Calculated properties

With GGA-PBEsol, we obtain for GeSiCSn (Pmm2) a D(E) averaged from about 0.2 eV below to about 0.2 eV above E_F of 0.267 states/eV per atom and a ⟨v_F⟩ of 8.362 10⁵ m/s.
Calculations on CdHgZn2S4 (P3m1) (-1% biaxial strain in the (0001) plane) with GGA-PBE yield an a-axis length of 3.975 Å, a unit-cell edge length c of 13.42 Å, a theoretical density of 5.173 g/cm3, a nearest-neighbor distance averaged over all atoms of 2.428 Å, a shortest center-to-vertex distance in the Cd coordination polyhedron of 2.518 Å and a maximum first-shell bond length around cadmium of 2.540 Å.
Calculations on In2AlSb3 (indium aluminum antimonide) (P3m1, trigonal) with GGA-PBEsol yield a formation energy of -0.07 eV per atom.
With GGA-PBEsol, we obtain for CsAs4F13 (I-4, tetragonal) (remark: without LO-TO splitting) a highest-frequency Γ mode without LO–TO splitting of 657 cm⁻¹.
Calculations on Ti2SiGe3 (C2221, orthorhombic) with revTPSS (remark: doubtful: it includes the strain energy of another functional's geometry) yield an E − E(C2 ordering) of -5.341 meV/atom.
Calculations on TiSiC2 (R3m, rhombohedral) (-2% biaxial strain in the (0001) plane) with PET-MAD-S 1.6+D3(BJ) (machine-learned potential) yield a volume per atom of 11.2 Å^3/atom.
Calculations on InGa7PAs7 (Cm) (+2% biaxial strain in the (001) plane) with GGA-PBE yield an E_strain of 6.786 meV/atom and a mean in-plane stress (negative in compression) of 2.298 GPa.
Calculations on GaAlB2N4 (Pm) with PET-OMat-S (machine-learned potential) (remark: without LO-TO splitting) yield a highest-frequency Γ mode without LO–TO splitting of 1028 cm⁻¹.
With GGA-PBEsol, we obtain for W3ReO12 (tungsten rhenium oxide) (Cm, monoclinic) (at 5 GPa) a volume per atom of 13.4 Å^3/atom.
Calculations on CuGaOTe (P3m1) (at 3 GPa) with PBE+U yield a D(E) averaged from about 0.2 eV below to about 0.2 eV above E_F of 0.426 states/eV per atom and a ⟨v_F⟩ of 4.840 10⁵ m/s.
With rigid-ion Morse (force field), we obtain for SnGeO4 (Cmmm) (+1.5% uniaxial strain along [100]) (remark: without LO-TO splitting) a highest-frequency Γ mode without LO–TO splitting of 906 cm⁻¹.
With PET-OMAD-S+D3(BJ) (machine-learned potential), we obtain for KBiHf2O6 (potassium bismuth hafnium oxide) (Pmm2, orthorhombic) (at 10 GPa) a volume per atom of 12.9 Å^3/atom.
Calculations on Pt5PdGe2Si (Amm2) (at 3 GPa) with r2SCAN meta-GGA yield a maximum first-shell bond length around silicon of 2.538 Å and a volumetric strain of -1.414 %.
Calculations on WVS3Se (P3m1) (+3% uniaxial strain along [11-20]) with HSE03 yield a magnetization M of 0.17 μB per atom.
With revTPSS, we obtain for NbMoN2 (P-3m1) a D(E) averaged from about 0.2 eV below to about 0.2 eV above E_F of 0.404 states/eV per atom and a ⟨v_F⟩ of 5.919 10⁵ m/s.
With GGA-PBEsol, we obtain for InScN2 (indium scandium nitride) (P-4m2, tetragonal) a theoretical density of 5.283 g/cm3, a nearest-neighbor distance averaged over all atoms of 2.107 Å, an a-axis length of 3.493 Å, a unit-cell edge length c of 4.837 Å and a mean In-site bond distance (CN = 4) of 2.162 Å.